We ran HSE06 on a vacant O site with 2 additional H near the a-SiO2/a-InGaZnO4 interface (model #2) (6.6 Å into the amorphous InGaZnO4 from interface 1) (remark: one site in one model; the passivant doesn't stay bonded at the defect; includes a wider rearrangement of the stack; an unsure charge correction; not checked against measurements) and found that its energy gained by binding 2 separate interstitial H atoms from 5.0 Å into a-InGaZnO4 (positive if bound), EF at the bottom of the a-InGaZnO4 conduction band is 2.87 eV.